Calculated properties

Within PBEsol, FeReAu2Ga4 [P2/m] (2 + 2 superlattice) is found to have a D_calc of 12.46 g cm⁻³, a mean NN distance of 2.540 angstrom, a length of lattice vector a of 6.752 angstrom, a unit-cell parameter b of 2.785 angstrom, a lattice constant c of 12.97 angstrom and an angle β between the conventional lattice vectors a and c of 90.28 deg.